Calculated properties

| formula | system | theory | remark | result |
|---|---|---|---|---|
| wet-chemical scission of the scandium silicate model compound Sc(OH)2(H2O)–OSi(OH)3 at its Sc–O linkage by HF combined with H3O⁺ in aqueous medium | 3 further explicit waters, etchant at 1 mol/L, its parts already together, a path on which the metal first binds the new group | PBE0-D3(BJ)/SMD//B3LYP-D4 | this method missed its lab check; the change with temperature is unreliable; the metal has fewer neighbors than in many solids, so may react far more easily than its film; the metal may hold too few waters; ωB97M-V's barriers on metals are below measured ones; forms with a further bridge, which can be much lower, were left out | log10 of the Eyring rate constant per bond (s⁻¹) at 80 °C and 1 M preassociated etchant 4.8 |
| cleavage of the Si-O bond of SiH2(SiH3)-OH, a cluster model of silicon, by H₂O in aqueous solution | 3 further explicit waters, in pure water, associative path | PBE0-D3(BJ)/SMD//B3LYP-D4 | this method missed its lab check; the change with temperature is unreliable | log10 of the Eyring rate constant per bond (s⁻¹) in pure water at 80 °C -1.6; log10 of the Eyring rate constant per bond (s⁻¹) in pure water at 160 °C -0.5 |
| rupture of the Ge–N bond of GeF3-NHGe(OH)3 (a molecular model of the oxidised surface of germanium nitride) by the OH⁻ anion in water | 3 further explicit waters, etchant at 1 mol/L, associative path | PBE0-D3(BJ)/SMD//B3LYP-D4 | this method missed its lab check; the change with temperature is unreliable | log10 of the Eyring rate constant per bond (s⁻¹) at 80 °C and 1 M etchant 7.1 |
| the aqueous cleavage of the Ta-O bond of TaO(OH)2-OTaO(OH)2 (a cluster model of Ta2O5) by HF2⁻ | 4 further explicit waters, etchant at 1 mol/L, a path on which the metal first binds the new group | r2SCAN-D4/SMD//B3LYP-D4 | this method missed its lab check; the change with temperature is unreliable; the metal has fewer neighbors than in many solids, so may react far more easily than its film; the metal may hold too few waters; ωB97M-V's barriers on metals are below measured ones; forms with a further bridge, which can be much lower, were left out | log10 of the Eyring rate constant per bond (s⁻¹) at 80 °C and 1 M etchant 4.9 |